DFT results

* initially bare Ru(0001), then modified (added H: 5.3 per nm²), recoil ejection of H from the surface, kick along the outward normal to the H atom, which has 3 H-Ru bonds to the surface and is outermost, 0.76 nm² cell at 0 K: PBEsol on r2SCAN geometries (remark: the same calculation in r2SCAN missed its lab check on differences between elements' cohesive energies) unrelaxed binding energy of H (cost of removal as a neutral atom, all atoms fixed) 3.09 eV
* amorphous SiO2 with 4.1 OH per nm², reaction O-H* + SiMe2(NMe2)2 → O-SiMe2(NMe2)* + HNMe2 (first ligand exchange), 1.45 nm² cell: r2SCAN+rVV10 (remark: not checked against measurements; one patch of a glass that a learned potential made; other bonds change too) reaction energy from separated reactants to separated products -0.95 eV, energy of the adsorbed products relative to the separated reactants, before desorption -1.82 eV, energy of desorption of the gaseous product 0.87 eV
* Br⁻ production by DEA to gas-phase AlClBr$_{2}$ with AlClBr as the neutral fragment: PBE0-D3(BJ)//ωB97X-D3(BJ) (remark: not checked against measurements) thermochemical threshold at 0 K 0.85 eV
* H interstitial in amorphous In$_{2}$O$_{3}$, E$_{F}$ at CBM, ½H$_{2}$ as reference state, 180-atom structure no. 7: HSE06 (relaxed in HSE06) (remark: a learned potential made the glass; not checked against measurements) lowest formation energy over sites at charge -1, considering only hydride configurations at -1 1.18 eV